When CaGeNNi in P4/nmm is calculated with r2SCAN, the ε_1 at 633 nm is 7.5 and the ε″(633 nm) is 7.1. When CdFeO4Sn in Imma is calculated with r2SCAN+U, the mean atoms-in-molecules (AIM) basin volume for Cd is 17.4 Å³, the mean atoms-in-molecules (AIM) basin volume for Fe is 10.0 Å³, the mean atoms-in-molecules (AIM) basin volume for Sn is 10.1 Å³ and the mean atoms-in-molecules (AIM) basin volume for O is 13.5 Å³. When B4TiV2 in Immm is calculated with r2SCAN, the CIE 1976 lightness is 77, the CIE 1976 a* coordinate is 1, the b* is 3 and the chroma (C*_ab) is 3. When Ba2CaRh in Immm is calculated with r2SCAN+rVV10, the unscreened plasma frequency is 2.37 eV, the root mean square (RMS) electron velocity on the Fermi surface is 3.62 ×10⁵ m/s, the interconnect figure of merit ρλ is 34.6 ×10⁻¹⁶ Ω m², the minimum plasma energy ħω_p is 2.14 eV, the largest principal value of ω_p is 2.53 eV and the figure of merit ρλ along the optimal transport axis is 31.6 ×10⁻¹⁶ Ω m².